Simulation summary

Within r2SCAN meta-GGA, rhombohedral CuScO$_2$ is found to have a G-modulus of 49 GPa and an elastic modulus (E) of 133 GPa.

Li$_8$Ti$_4$O$_{11}$ (P1, no. 1) was studied in r2SCAN meta-GGA, where its G-modulus equals 69 GPa and its elastic modulus (E) equals 169 GPa.

Hf$_2$Al$_4$C$_5$ (R$\bar{3}$m, no. 166) was studied in r2SCAN meta-GGA, where its G-modulus equals 144 GPa and its elastic modulus (E) equals 348 GPa.

Within r2SCAN meta-GGA, Pd6CuTe (C2/m) is found to have a G-modulus of 38 GPa and an elastic modulus (E) of 105 GPa.

Within DFT (PBEsol), TiVH$_4$ (R$\bar{3}$m, no. 166) is found to have a G-modulus of 57 GPa and an elastic modulus (E) of 155 GPa.

Ti$_5$Te$_4$ (I4/m, no. 87) was studied in r²SCAN+rVV10, where its G-modulus equals 30 GPa and its elastic modulus (E) equals 70 GPa.

Within r2SCAN meta-GGA, MnFeAl12 (Amm2) is found to have a G-modulus of 71 GPa and an elastic modulus (E) of 173 GPa.

Within r²SCAN+U, LiNiPO$_4$ (Pnma, no. 62) is found to have a G-modulus of 68 GPa and an elastic modulus (E) of 170 GPa.

BaY$_2$Si$_2$O$_7$F$_2$ (P$\bar{1}$, no. 2) was studied in r2SCAN meta-GGA, where its G-modulus equals 54 GPa and its elastic modulus (E) equals 135 GPa.

Within r2SCAN meta-GGA, ThCr2Si2-type SrCo$_2$Si$_2$ (I4/mmm, no. 139) is found to have a G-modulus of 68 GPa and an elastic modulus (E) of 160 GPa.

Within r2SCAN meta-GGA, MnCoAl2 (P4/mmm) is found to have a G-modulus of 100 GPa and an elastic modulus (E) of 235 GPa.

Within r²SCAN+rVV10, Mg$_2$CdTe$_3$ (Cc, no. 9) is found to have a G-modulus of 13 GPa and an elastic modulus (E) of 36 GPa.

ThCr$_2$Si$_2$ (I4/mmm, no. 139) was studied in r2SCAN meta-GGA, where its G-modulus equals 78 GPa and its elastic modulus (E) equals 191 GPa.

Within r2SCAN meta-GGA, Na$_4$MgSi$_2$Se$_6$ (C2, no. 5) is found to have a G-modulus of 21 GPa and an elastic modulus (E) of 51 GPa.

Within r2SCAN meta-GGA, LiPtH$_3$ (Cmcm, no. 63) is found to have a G-modulus of 15 GPa and an elastic modulus (E) of 37 GPa.

Na2O (Fm-3m) was studied in r2SCAN meta-GGA, where its G-modulus equals 35 GPa and its elastic modulus (E) equals 85 GPa.